{"compound": "Ca4La2Bi3O2", "space_group": "I4/mmm", "method": "r2SCAN+rVV10", "elastic stiffness C11 [GPa]": 91.4, "elastic stiffness C12 [GPa]": 46.5, "elastic stiffness C13 [GPa]": 23.9, "elastic stiffness C33 [GPa]": 120, "elastic stiffness C44 [GPa]": 27.2, "elastic stiffness C66 [GPa]": 60.2}
{"compound": "monoclinic intermetallic La8CoPd2", "space_group": "C2/m", "method": "r²SCAN", "elastic stiffness C46 [GPa]": -2.2}
{"compound": "orthorhombic intermetallic Sr2Cu5Al5", "space_group": "Amm2", "method": "r²SCAN", "elastic stiffness C44 [GPa]": 37.4, "elastic stiffness C55 [GPa]": 62.2, "elastic stiffness C66 [GPa]": 40.6}
{"compound": "monoclinic Ti2VO2(PO4)2", "space_group": "P21/c", "method": "r2SCAN+U", "elastic stiffness C44 [GPa]": 69.7, "elastic stiffness C55 [GPa]": 54.3, "elastic stiffness C66 [GPa]": 84.2, "elastic stiffness C15 [GPa]": 32.7, "elastic stiffness C25 [GPa]": 14.0, "elastic stiffness C35 [GPa]": 19.0}
{"compound": "triclinic SeF", "space_group": "P1", "method": "r2SCAN+rVV10", "elastic stiffness C24 [GPa]": 3.3, "elastic stiffness C25 [GPa]": -1.6, "elastic stiffness C26 [GPa]": -2.6, "elastic stiffness C34 [GPa]": 0.0, "elastic stiffness C35 [GPa]": 0.8, "elastic stiffness C36 [GPa]": 1.5}
{"compound": "orthorhombic TiTa2P (titanium tantalum phosphide)", "space_group": "Cmcm", "method": "r²SCAN", "elastic stiffness C11 [GPa]": 301, "elastic stiffness C12 [GPa]": 121, "elastic stiffness C13 [GPa]": 142, "elastic stiffness C22 [GPa]": 329, "elastic stiffness C23 [GPa]": 140, "elastic stiffness C33 [GPa]": 345}
{"compound": "monoclinic SrTi(PO4)2", "space_group": "C2/c", "method": "r²SCAN", "elastic stiffness C46 [GPa]": 10.4}
{"compound": "tetragonal intermetallic Sr2ScPt4Al3", "space_group": "P-4m2", "method": "r²SCAN", "elastic stiffness C11 [GPa]": 133, "elastic stiffness C12 [GPa]": 64.0, "elastic stiffness C13 [GPa]": 86.3, "elastic stiffness C33 [GPa]": 140, "elastic stiffness C44 [GPa]": 34.1, "elastic stiffness C66 [GPa]": 15.0}
{"compound": "Cu3ZnW4O16", "space_group": "P1", "method": "r²SCAN", "elastic stiffness C11 [GPa]": 202, "elastic stiffness C12 [GPa]": 115, "elastic stiffness C13 [GPa]": 101, "elastic stiffness C22 [GPa]": 292, "elastic stiffness C23 [GPa]": 115, "elastic stiffness C33 [GPa]": 190}
{"compound": "triclinic V2(PO4)3", "space_group": "P-1", "method": "r2SCAN+U", "elastic stiffness C45 [GPa]": 0.5, "elastic stiffness C46 [GPa]": -10.7, "elastic stiffness C56 [GPa]": -4.8}
{"compound": "geikielite (MgTiO3)", "space_group": "R-3", "method": "r²SCAN", "elastic stiffness C15 [GPa]": 5.3}
{"compound": "triclinic C6H6AgClN4O4", "space_group": "P-1", "method": "r2SCAN+rVV10", "elastic stiffness C11 [GPa]": 20.8, "elastic stiffness C12 [GPa]": 10.7, "elastic stiffness C13 [GPa]": 19.3, "elastic stiffness C22 [GPa]": 39.1, "elastic stiffness C23 [GPa]": 27.2, "elastic stiffness C33 [GPa]": 133}